With r2SCAN+rVV10, we obtain for Fd-3m Ca2Ta2O7(110) on Fm-3m BaF2(110) a work of separation (WoS) of 0.593 J/m^2, a minimum atom–atom distance between film and substrate of 2.07 Å and an interfacial dipole of 1.33 eV.